Calculated properties

CuAg$_2$SbTe$_4$(110) slab (space group No. 121) by r2SCAN+rVV10 -> specific surface energy 0.36 J m-2
chalcopyrite-type ZnGeP$_2$ by HSE06 hybrid DFT -> calculated minimum direct energy gap 2.04 eV [measured: smallest direct gap 2.34 eV (300 K, reflectance spectra)]
Bi$_2$Cs$_5$ (space group No. 72) by r2SCAN meta-GGA -> energy width of the hyperbolic regime 0.00 eV, chroma C* 8, L* value 62, red–green coordinate a* -4, b* value -7, smallest principal value of ħω_p 0.50 eV
Sc$_5$SbSe$_4$ (space group No. 71) by Meep, on r2SCAN -> 365 nm extinction ratio as a wire-grid polarizer 14.3 dB, optical transmission through the wire-grid polarizer (WGP) at 365 nm 69 %
V$_2$Al$_4$O$_9$ (space group No. 165) by HSE06, on the structure from r2SCAN+U, of the electrons alone, at long wavelengths -> birefringence δ 0.047, refractive index (RI) 1.933
Zn2TiON2 (space group P63mc) by r2SCAN meta-GGA -> average volume per atom 11.9 Å3/atom
Zr2RuSi2 (space group C2/m) by r2SCAN meta-GGA -> ρ(300 K) for 8 nm × 8 nm wire (r2SCAN, SOC-corrected where applicable) 78.9 μΩ·cm, τ$_{Drude}$ (300 K, r2SCAN, SOC-corrected where applicable) 12.2 fs, electrical resistivity due to phonon scattering at 77 K in the Ziman approximation, using r2SCAN with any correction for spin-orbit interaction 7.68 μΩ·cm, r2SCAN plasma energy including any spin-orbit correction 2.62 eV, phonon-limited TCR at room temperature (r2SCAN, including any SOC correction) 0.378 % per K, ρ$_{max}$/ρ$_{min}$ over crystal directions 1.71
WZnO$_4$ (space group No. 13) by r2SCAN+U -> ρ 7.91 g/cm3, formation energy with respect to competing phases -52 meV per atom [measured: density 7.872 g/cm³ (wolframite, 298 K, X-ray diffraction)]